DFT results

## Pd hopping along Si⁰-Si²⁺-O at a Si(001)/SiO2 interface, model B (entry 35: Si-Si 2.42 Å, Si-O-Si 145°) at +2.0% strain
PET-MAD (a learned potential) results
energy change ΔE of the diffusion jump: -0.371 eV
hopping barrier: 0.245 eV

## Σ9(114) grain boundary in Cu with substitutional S at the tight site
r2SCAN (VASP, on a learned potential's structure, coarse mesh) results
E_seg per defect: -0.0264 eV

## atomic oxygen on the V(110) surface following a 300 L O2 exposure at 250 K
r2SCAN (VASP) results
adsorption energy E_ads of the final O adatoms: -2.68 eV
average oxygen chemisorption energy: -4.56 eV

## a Σ13(510) grain boundary in Cu with S in hole 1 and O in hole 2 and its roomy atom taken out and its tight atom taken out
PET-MAD (a learned potential) results
E_seg per defect: -0.827 eV
grain boundary excess volume: 1.29 angstrom

## Se migration along the Si⁰-Si²⁺-O path at the Si(001)/SiO2 interface under -1.5% strain (model B, entry 21, Si-Si bond length 2.35 Å, Si-O-Si bond angle 142°)
HSE06 (VASP, on a learned potential's structure) results
energy change ΔE of the diffusion jump: 2.69 eV
hopping barrier: 3.59 eV

## amorphous Ti0.50Si0.50 contact on Si (wide sample 4) with Se in place of the Si atom at site 1 in the film (adjacent to 2 Ti and 4 Si)
HSE06 with spin–orbit coupling results
segregation energy ΔE_seg vs. bulk: -3.08 eV
change in electron Schottky barrier height: 0.127 eV

## a-Ti0.50Ge0.50/Ge (contact sample 2, dopant: Ga_Ge, plane 3, site 1, NN: 4 Ge)
r2SCAN (VASP, relaxed) results
segregation energy ΔE_seg vs. bulk: 0.00790 eV
change in electron Schottky barrier height: 0.298 eV
ΔV (doped − undoped): -3.66 Å³

## Σ5(310) grain boundary in molybdenum with carbon occupying interstices 1 and 2 and oxygen replacing the host atom at the tight site
r²SCAN results
E_seg per defect: -1.49 eV
grain boundary excess volume: 1.43 angstrom
specific GB resistivity γ: 1.740 fΩ m²

## O on Mg–Pb–Mg(0001) under -0.5% strain
PET-MAD (a learned potential) results
adsorption energy E_ads of O at 1/4 monolayer: -5.28 eV
differential O chemisorption energy (1/4 → 1/2 ML): -5.77 eV
incremental adsorption energy of O from 1/2 to 1 ML coverage: -5.96 eV
ν(O–surface) at 1/4 ML coverage: 202 cm⁻¹

## C-decorated Cu Σ5(210) grain boundary (2-fold cell, one C atom in interstitial void 1 and one in void 2)
PET-MAD (a learned potential) results
E_seg per defect: -1.18 eV
grain boundary excess volume: 0.828 angstrom

## Σ5(210) grain boundary in cobalt with boron segregated to interstitial site 1
LDA (SIESTA, relaxed, single-ζ, mesh ang: 36, transmission mesh ang: 180) results
specific GB resistivity γ: 0.4982 fΩ m²

## arsenic diffusion step along Si⁰–Si¹⁺–O in SiO2/Si(111) interface model A (entry 34, d(Si–Si) = 2.35 Å, ∠Si–O–Si = 139°) at strain ε = +0.4%
PET-MAD (a learned potential) results
formation energy with the atom's chemical potential taken in crystalline Si: 4.40 eV
energy change ΔE of the diffusion jump: 0.104 eV

## antimony impurity occupying germanium site 3 in plane 2, surrounded by 1 Ge and 3 Si, at an amorphous Ti0.50(Si,Ge)0.50 contact on Si0.5Ge0.5 (sample 11)
r2SCAN (VASP, relaxed, spin orbit: False) results
segregation energy ΔE_seg vs. bulk: -0.699 eV
change in electron Schottky barrier height: -0.674 eV
ΔV (doped − undoped): 6.06 Å³

## a-Ti0.50(Si,Ge)0.50/Si0.5Ge0.5 (wide contact sample 4, dopant: Se on Ge, plane 4, site 5, NN: 2 Ge, 2 Si)
r²SCAN results
ΔV (doped − undoped): 7.87 Å³
residual energy after dopant removal: -0.00030 eV
absolute residual volume change after dopant removal: 0.091 Å³

## O hopping along Si²⁺-BH(for O)-Si⁴⁺ at a thick Si(001)/SiO2 interface, model F (across 25: Si-O-Si 159°) at +2.5% strain
HSE06 (VASP, on a learned potential's structure) results
energy change ΔE of the diffusion jump: -0.287 eV
hopping barrier: 3.35 eV

## Be hopping along Si⁰-Si²⁺-O at a Si(001)/SiO2 interface, model A (entry 30: Si-Si 2.39 Å, Si-O-Si 141°) with charge +1
r2SCAN (CP2K, relaxed) results
energy change ΔE of the diffusion jump: -0.776 eV
hopping barrier: 0.392 eV